DFT results

According to r2SCAN, a neutral Hf vacancy in Au2ZrHf (P4mm) (Hf-rich growth conditions) (remark: ends as Au on Hf's site, 3.3 Å from a vacancy of Au) has a formation energy of 3.06 eV.
According to HSE06, Rb2CaNp3O12 (C2/m) has a calculated bandgap energy of 2.52 eV.
According to r2SCAN + SOC, Fe6Ge2N (P4/mmm) has a nitrogen orbital moment m_orb for S ∥ c of 0.006 μ_B.
According to HSE06 + SOC, holes in VCsO3 (Pbcm) (remark: The holes are so heavy that they may hop rather than move in bands, which the calculation assumes) has a 600 K Seebeck coefficient when doped to 1e+18 carriers per cubic centimeter of 861 μV/K, a 600 K Seebeck coefficient when doped to 1e+19 carriers per cubic centimeter of 662 μV/K, a 600 K Seebeck coefficient when doped to 1e+20 carriers per cubic centimeter of 464 μV/K and a 600 K Seebeck coefficient when doped to 1e+21 carriers per cubic centimeter of 265 μV/K.
At the r2SCAN with HSE06 band edges level, a substitutional Gd impurity at the Cu site in HfCu2Te3 (C2/m) (Wyckoff 4i, x = 0.29, y = 0, z = 0.58, growth conditions giving the defect its lowest formation energy) shows an E_form at the VBM (q = +2) of 1.49 eV.
At the r2SCAN+rVV10 level, HgCs2GeTe4 (I-42m) shows an EFG Vzz (Hg) of -9.57 ×10²¹ V/m² and a Hg quadrupolar asymmetry parameter ηQ of 0.00.
At the r2SCAN level, a complex of a substitutional Si impurity at the As site and a substitutional Zn impurity at the Ga site in GaAs shows a (1-/0) charge transition level above the VBM of 0.06 eV and a (2-/1-) charge transition level above the VBM of 0.40 eV.
At the r2SCAN with HSE06 band edges level, Nb on Hf's site in Sr7Hf(BO3)6 (R-3) (in the growth that favours it most) shows a ΔHf (EF = E_VBM + Eg/2) of 0.05 eV.
According to DD-RSH-CAM, antisite Ti on the Tm sublattice in pyrochlore Ti2Tm2O7 (remark: 4f levels left out) has a (0/1+) charge transition level below the CBM of 1.65 eV.
At the r2SCAN + SOC level, holes in Bi4Mg5Ca (P-3m1) (remark: The undoped crystal's own electrons and holes change the coefficient by 10 μV/K or more up to 10¹⁹ per cm³ at 300 K, up to 10²⁰ at 600 K and up to 10²⁰ at 900 K, and the second set's often at heavier doping and lower temperature too. Those values, of which some even have their sign reversed, hang on the gap, and on giving electrons and holes the same relaxation time. r2SCAN usually makes a gap too narrow. HSE06 gives these bands no gap) shows a 900 K Seebeck coefficient when doped to 1e+19 carriers per cubic centimeter of -56 μV/K and a 900 K Seebeck coefficient when doped to 1e+20 carriers per cubic centimeter of 65 μV/K.
According to r2SCAN, ScHgTlF6 (P312) has an EFG Vzz (Hg) of 12.0 ×10²¹ V/m², a Hg quadrupolar asymmetry parameter ηQ of 0.00, an abs(CQ) for Hg of 112 MHz and a Hg NQR frequency ν_NQR (highest line) of 56.0 MHz.
According to r2SCAN, K3Tb(PO4)2 (P21/m) (at 300 K) has an intragrain lattice thermal conductivity along b for a grain size of 100 nm of 1.6 W/mK.
According to r2SCAN, LaCoN3 (P-1) has a 1D u_rms(La) at 0 K of 0.036 Å, a 1D u_rms(Co) at 0 K of 0.044 Å and a 1D u_rms(N) at 0 K of 0.064 Å.
According to r2SCAN + SOC, Co2Ti2Mg (P4/mbm) has a magnetic anisotropy energy density of 0.21 MJ/m³ and a magnetic anisotropy energy (MAE) of 0.046 meV per magnetic atom.
According to HSE06, a random substitutional alloy of SnSe1−xTex (x = 0.9) (Pnma) has an Ec(k ≈ (0, 0.3, 0.24)) − E_VBM of 0.86 eV, an Ec(k ≈ (0, 0.22, 0)) − E_VBM of 0.92 eV and an Ec(k ≈ (0, 0.32, 0)) − E_VBM of 0.94 eV.
At the r2SCAN with HSE06 band edges level, a substitutional Si impurity at the vanadium site in V2O5 (Cc) (Wyckoff position 4a at (0, 0.13, 0), chemical potentials most favourable to the defect) shows an E_form at the VBM (q = 0) of 2.41 eV and an E_form at the VBM (q = -1) of 3.18 eV.
According to r2SCAN with HSE06 band edges, antisite vanadium on the Al sublattice in VAlO4 (I-4) (remark: further charges may be stable) has a 0–0 transition energy for hole capture starting from charge state 0 of 2.89 eV, a Franck–Condon shift for hole capture at charge 0 of 0.73 eV, an average phonon energy for hole capture in charge state 0 of 118 meV, a Huang–Rhys factor (lower bound) for hole capture in the 0 charge state of 6.2, a classical activation energy for non-radiative capture of a hole by the defect with charge 0 of 1.60 eV and a peak emission energy Eem for hole capture at charge 0 (if radiative) of 2.16 eV.
According to r2SCAN+U, WMn2Sr3O9 (C2/c) has a μ0M of 0.51 T and a spin polarization at EF of 100 %.
According to r2SCAN, BaCaAu2 (Amm2) has a Ba quadrupolar asymmetry parameter ηQ of 0.61.
At the r2SCAN level, PtRu5V6 (Immm) shows a worst-axis ρ0λ of 9.96 ×10⁻¹⁶ Ω m² and a current spin polarisation P of 18 %.
According to r2SCAN shifted to the HSE06 gap, Rb2KF6 (Amm2) has a direct absorption edge (α = 1 μm⁻¹) of 4.25 eV, a calculated absorption onset relative to the band gap of 0.02 eV, a direct absorption edge (α = 10 μm⁻¹) of 4.25 eV, a direct absorption coefficient at 589 nm of 0.00 per μm and a maximum theoretical PV efficiency for a 0.5-micrometer-thick absorber (direct absorption only) of 0.0 %.
According to r2SCAN + SOC, Ir9RuCo2 (P4/mmm) has a Co orbital moment for magnetization along the a axis of 0.077 μ_B, a cobalt orbital moment m_orb for S ∥ c of 0.062 μ_B and a ruthenium orbital moment m_orb for S ∥ c of 0.007 μ_B.
At the r2SCAN level, Cu2CdSiSe4 (I-42m) shows an effective mass of the hole polaron of 0.86 m_e.
At the r2SCAN+rVV10 with HSE06 band edges level, a film of rhombohedral Ba2BiSbO6 (01-12) on cubic PbS (100) shows a valence band offset (Ba2BiSbO6 relative to PbS) of -1.17 eV and a conduction band offset (Ba2BiSbO6 relative to PbS) of 1.12 eV.
At the HSE06 level, Mg2ScI6 (P-1) shows a calculated minimum vertical gap between the valence and conduction bands of 1.57 eV.
At the r2SCAN + SOC level, GaMn2N (P6_3/mmc) shows a Mn orbital moment for magnetization along the a axis of 0.002 μ_B and a manganese orbital moment m_orb for S ∥ c of 0.003 μ_B.
According to r2SCAN+rVV10, cubic HfO2 (111)/6H SiC (0001)B has a work of separation W_sep of 1.25 J/m^2, a shortest nearest-neighbor distance across the interface of 1.69 Å and an interface dipole of -1.94 eV.
According to r2SCAN, BiTlP2S6 (P2_1) has an rms displacement of P along the a axis at 298 K of 0.114 Å, a root mean square displacement (RMSD) of P along the crystallographic b axis at 298 K of 0.119 Å, a P c-axis RMS displacement at 298 K of 0.115 Å, an rms displacement of S along the a axis at 298 K of 0.135 Å, a root mean square displacement (RMSD) of S along the crystallographic b axis at 298 K of 0.144 Å and a S c-axis RMS displacement at 298 K of 0.133 Å.
At the r2SCAN+rVV10 level, In4HgAs4Se (R3m) shows a Se c-axis RMS displacement at 298 K of 0.118 Å and a 298 K rms displacement ⟨u_⊥c²⟩^(1/2) of selenium atoms of 0.146 Å.
According to r2SCAN+rVV10, the 197Au Mössbauer spectrum of ScAuBaTe3 (Pnma) has an Au quadrupole splitting of 0.32 mm/s, an EFG Vzz (Au) of 2.76 ×10²¹ V/m² and an Au quadrupolar asymmetry parameter ηQ of 0.71.
At the r2SCAN + SOC level, MoPt6In (P4/mmm) shows a molybdenum orbital moment m_orb for S ∥ c of 0.024 μ_B and a Mo orbital moment for magnetization along the a axis of 0.027 μ_B.
At the r2SCAN with HSE06 band edges level, a substitutional N impurity at the O site in cubic double perovskite WMgBa2O6 (in the growth regime where the defect forms most readily) shows an E_form at the VBM (q = +3) of -1.07 eV and an E_form at the VBM (q = +2) of -0.61 eV.